## Mo$_{2}$SiAs(11$\bar{2}$4) slab (#187)
GGA-PBEsol results
work function: 4.5 eV

## Hf$_{2}$CN (#166)
r²SCAN results
bulk modulus: 264 GPa

## Sc3TaC2N2 (R-3m), gap: HSE06, wavelength: 248, period: 100, width: 30, height: 150
an index that was given by hand results
remark: a lower bound, with an index that was given by hand
wire-grid extinction ratio at 248 nm: 66.1 dB

## CuAuAl2O4 (P-6m2), temperature: 300
Boltzmann equation in PET-MAD, on a structure that the potential relaxed and DFT didn't results
share of the lattice thermal conductivity that is tunnelling between modes at 300 K by the Boltzmann equation in a learned potential: 0.53 %
share of the heat-carrying phonons' scattering that is by four-phonon collisions at 300 K by the Boltzmann equation in a learned potential: 6.3 %
free path beyond which half of the heat is carried at 300 K by the Boltzmann equation in a learned potential: 42.6 nm
lattice thermal conductivity along a at 300 K by the Boltzmann equation in a learned potential: 41.07 W/(m K)
lattice thermal conductivity along b at 300 K by the Boltzmann equation in a learned potential: 41.07 W/(m K)
lattice thermal conductivity along c at 300 K by the Boltzmann equation in a learned potential: 23.68 W/(m K)

## Pb$_{4}$Ti$_{3}$GeO$_{12}$ (#107)
r²SCAN results
volume: 13 Å³ per atom

## Mg$_{2}$IrAg (#123)
r²SCAN results
density: 8.89 g/cm³
energy above competing phases: -3 meV/atom
cohesive energy: 3.66 eV/atom
states at Fermi level: 0.28 per eV per atom

## platinum diselenide (PtSe$_{2}$) (#166)
HSE06+D3 results
remark: without LO-TO splitting
top optical phonon: 243 cm⁻¹

## BaSrCu$_{12}$O$_{8}$ (#152)
r2SCAN+U results
net moment: 0.0 μB per atom

## Zn$_{6}$Ge$_{5}$SiAs$_{12}$ (#82)
r²SCAN results
volume: 22 Å³ per atom

## Li$_{2}$Lu$_{2}$Y$_{4}$N$_{7}$ (#166), spin-orbit: if heavy
the bands' velocities (r2SCAN, with PBEsol's spin-orbit correction) results
plasma energy in r2SCAN, with any correction for spin-orbit coupling: 1.73 eV

## AgPd2Al5O10H2 (R-3m)
r2SCAN, from the optical spectrum results
plasma energy of the free electrons: 2.65 eV

## 2H-aluminum phosphide, temperature: 300
Boltzmann equation in the hybrid HSE06 results
mean lattice thermal conductivity at 300 K by the Boltzmann equation in HSE06: 93.42 W/(m K)
lattice thermal conductivity in HSE06 at 300 K in the worst direction: 89.0 W/(m K)
ratio of the best direction's lattice thermal conductivity to the worst's at 300 K by the Boltzmann equation in HSE06: 1.08
mean width of the phonons, as a share of their frequency, at 300 K by the Boltzmann equation in HSE06: 0.31 %
share of the lattice thermal conductivity that is tunnelling between modes at 300 K by the Boltzmann equation in HSE06: 0.05 %
experiment: AlP (F-43m): thermal conductivity 0.9 W/(cm K) (300 K)